Simulation summary

Compound & Symmetry & Method & Mean atomic volume [Å^3/atom] \\
\hline
Bi2Ni2S5 & P63/mmc & r2SCAN+rVV10 & 21.3 \\
CuSiO & Cmcm & DFT-r2SCAN & 14.1 \\
Sr$_{3}$RhO$_{5}$ (strontium rhodium oxide) & Pnnm & DFT-r2SCAN & 14.5 \\
MgZnBe$_{4}$N$_{4}$ (magnesium zinc beryllium nitride) & R3m & DFT-r2SCAN & 7.9 \\
Sc$_{2}$HfS$_{5}$ (scandium hafnium sulfide) & C2/m & r2SCAN+rVV10 & 22.0 \\
MnZrP$_{2}$S & Pmmn & r2SCAN+rVV10 & 17.5 \\
CoInF7 & Pnma & r2SCAN+U+rVV10 & 12.9 \\
Li3MgNiZn3P4 & P-43m & DFT-r2SCAN & 15.3 \\